At the r2SCAN ΔSCF on r2SCAN+rVV10 geometries level, an N atom (bonded to 3 F, and to Ru of the surface) of intact adsorbed NF3 on bare Ru(0001) (coverage 0.99 per nm²) (remark: not checked against measurements; at best metastable, as a reacted form is lower) shows a core-level N 1s binding-energy shift (relative to N bonded to 3 F in gaseous NF3, after adding the adsorbate-free surface's work function) of -4.65 eV, an initial-state part of the N 1s shift (relative to N bonded to 3 F in gaseous NF3, after adding the adsorbate-free surface's work function) of 1.10 eV and a final-state (screening) part of the N 1s shift (relative to N bonded to 3 F in gaseous NF3, after adding the adsorbate-free surface's work function) of -5.75 eV. According to r2SCAN ΔSCF on r2SCAN+rVV10 geometries, an N atom (in C8H20MoN3; bonded to 2 H and Mo; accepting an H bond from O) of the adsorbed product of the step O-Mo(NtBu)2(NMe2)* + NH3 → O-Mo(NtBu)2(NH2)* + HNMe2 (earlier: Mo(NtBu)2(NMe2)2 binds at O-H and loses NMe2 as HNMe2) on (101) surface of α-cristobalite SiO<sub>2</sub> with a single-silanol density of 4.9 nm⁻² (at a coverage of 0.61/nm²) (remark: not checked against measurements; the product may have lower forms) has a core-level N 1s binding-energy shift (relative to N bonded to 3 H in gaseous NH3) of -1.43 eV, an initial-state part of the N 1s shift (relative to N bonded to 3 H in gaseous NH3) of 1.15 eV and a final-state (screening) part of the N 1s shift (relative to N bonded to 3 H in gaseous NH3) of -2.58 eV.